Simulation summary

formula & symmetry & functional & result \\
\hline
C7H8S3 & P212121 & r2SCAN+rVV10 shifted to the HSE06 gap & onset of direct absorption at 1 per μm 4.43 eV; computed onset above band gap 0.02 eV; onset of direct absorption at 10 per μm 4.53 eV; direct absorption at 589 nm 0.00 per μm; efficiency of an ideal solar cell 0.5 μm thick by direct absorption 0.0 % \\
Ag2La4N & P2_1/m, monoclinic & r²SCAN & field gradient Vzz (N) 0.92 ×10²¹ V/m²; field gradient's asymmetry (N) 0.92; quadrupole coupling size (N) 0.454 MHz; highest NQR line (N) 0.445 MHz \\
F2O2U & R-3m, rhombohedral & r2SCAN+rVV10 & electron mass (in the ab plane) 33 m_e \\
BiGa2In4 & Cmmm, orthorhombic & r²SCAN & nearest neighbours (Ga–Ga) 2.61 Å; nearest neighbours (In–Ga) 2.81 Å; nearest neighbours (In–Bi) 3.33 Å \\
MnSi2Ta & Immm, orthorhombic & r²SCAN & log moment slope with log volume 3.45; hydrostatic bulk modulus 194 GPa \\
Ba3Cu2O9Ru & C2/m, monoclinic & r2SCAN+U & states at the Fermi level per eV per atom of its element (Ba 5d) 0.081; states at the Fermi level per eV per atom of its element (Cu 3d) 0.041; states at the Fermi level per eV per atom of its element (Ru 4d) 2.11; states at the Fermi level per eV per atom of its element (O 2p) 0.35 \\
Ca4N5Re & I4, tetragonal & r²SCAN & quadrupole coupling size (Re) 2429 MHz; highest NQR line (Re) 729 MHz \\
CoTeO4 & P21/c & r2SCAN+U & mean electron mass 0.43 electron masses \\
As2La2NiPd & P-6m2, hexagonal & r²SCAN & nearest neighbours (Ni–As) 2.48 Å; nearest neighbours (Pd–As) 2.48 Å; nearest neighbours (La–As) 3.18 Å \\
AlInPt4Y2 & P-3m1, trigonal & r²SCAN & width of hyperbolic range 0.00 eV; mean interband ε2 from 800 to 2500 nm 39 \\
diopside (CaMgO6Si2) & - & r²SCAN & hole mass (at 35° from c) 1.6 m_e; hole mass (at 35° from the normal to the bc plane) 7.9 m_e; hole mass (along b) 13 m_e \\
Au13Ge2 & P-1, triclinic & r²SCAN & mean Bader charge (Au) -0.10 e; mean Bader charge (Ge) 0.62 e \\
hexagonal FeInO3 & - & r2SCAN+U & mean Bader charge (Fe) 1.89 e; mean Bader charge (In) 1.97 e; mean Bader charge (O) -1.29 e \\
ScCuBeP2 & P3m1 & r²SCAN & interband ε2 (3 eV) 12; interband ε2 (5 eV) 9.3 \\
AlS8Ti4 & F-43m, cubic & r²SCAN & volume 19.2 Å³ per atom \\
AuF6K & R-3m, rhombohedral & HSE & computed band gap 4.35 eV \\
Nb15Rh & Pm-3m, cubic & r²SCAN & absorption of a small sphere in water (400 to 700 nm) 12 μm²/μm³; absorption of a small sphere in water (700 to 1350 nm) 3.6 μm²/μm³ \\
AgF4K & I4/mcm, tetragonal & r²SCAN & field gradient Vzz (K) -0.57 ×10²¹ V/m²; field gradient's asymmetry (K) 0.00; quadrupole coupling size (K) 0.836 MHz; highest NQR line (K) 0.418 MHz; field gradient Vzz (Ag) -19.4 ×10²¹ V/m²; field gradient's asymmetry (Ag) 0.10 \\
C11H8F7N2O3PS & Pc, monoclinic & HSE & computed least direct gap 4.07 eV; computed band gap with spin-orbit coupling 4.07 eV \\
GePPd5 & P4/mmm, tetragonal & r²SCAN & unscreened plasma energy of free electrons 4.16 eV; least unscreened plasma energy over polarisations 4.03 eV; lowest plasmon 16.45 eV; plasmonic quality −ε1/ε2 at 633 nm 0.06; sunlight absorbed by an opaque piece 41 %; daylight through a 10 nm film 18 % \\
Ag3B5Pt9 & P-62m, hexagonal & r²SCAN & states at the Fermi level per eV per atom of its element (Pt 5d) 0.21; states at the Fermi level per eV per atom of its element (Ag 4d) 0.055; states at the Fermi level per eV per atom of its element (B 2p) 0.18 \\
YTa4C4 & I4/m & r²SCAN & wavelength (dip in reflectance) 560 nm; reflectance (dip in reflectance) 49 % \\
Co3Pt & I4/mmm & r²SCAN & reflectance (450 nm) 62 %; reflectance (550 nm) 62 %; reflectance (633 nm) 65 %; reflectance (650 nm) 66 % \\
CuGe2In3La3 & P-62m, hexagonal & r²SCAN & elastic constant (C11) 94.2 GPa; elastic constant (C12) 51.0 GPa; elastic constant (C13) 48.3 GPa; elastic constant (C33) 124 GPa; elastic constant (C44) 51.9 GPa \\